DFT results

tetragonal Ge4 Ir3 Sr2 Zn1 in P-4m2 by r2SCAN meta-GGA => C11 146 GPa, C12 94.4 GPa, C13 101 GPa, C33 167 GPa, C44 41.9 GPa, C66 17.0 GPa
rhombohedral B1 Mn1 O3 in R-3 by r2SCAN+U => C15 -2.1 GPa
triclinic As2 Ba1 F12 in P1 by r2SCAN+rVV10 => C44 5.2 GPa, C55 5.9 GPa, C66 9.1 GPa, C14 0.0 GPa, C15 -0.4 GPa, C16 -0.2 GPa
YPt3B in P4mm by r2SCAN meta-GGA => C11 272 GPa, C12 162 GPa, C13 158 GPa, C33 261 GPa, C44 49.9 GPa, C66 125 GPa
rhombohedral Bi3 La8 Si1 Te4 in R-3m by r2SCAN+rVV10 => C11 97.6 GPa, C12 30.2 GPa, C13 43.8 GPa, C33 79.7 GPa, C44 47.8 GPa, C14 -20.6 GPa
C8H8O4Zn in P-1 by r2SCAN+rVV10 => C24 -1.6 GPa, C25 -0.3 GPa, C26 6.4 GPa, C34 0.3 GPa, C35 -2.8 GPa, C36 -0.2 GPa
monoclinic Mg1 N1 Sc3 in C2/m by r2SCAN meta-GGA => C46 -17.4 GPa
Zr2TiS6 in C2/m by r2SCAN+rVV10 => C46 21.3 GPa
hexagonal Co3 Ga2 Y1 in P6/mmm by r2SCAN meta-GGA => C11 211 GPa, C12 103 GPa, C13 83.1 GPa, C33 222 GPa, C44 57.7 GPa
cubic Ge1 Pd3 in Pm-3m by r2SCAN meta-GGA => C11 227 GPa, C12 153 GPa, C44 72.5 GPa
orthorhombic Cu3 In1 O6 in Cmmm by r2SCAN meta-GGA => C44 42.3 GPa, C55 64.2 GPa, C66 100 GPa
monoclinic Ge1 Sb1 Te2 Y4 in P2/m by r2SCAN+rVV10 => C11 120 GPa, C12 34.1 GPa, C13 45.0 GPa, C22 123 GPa, C23 45.9 GPa, C33 104 GPa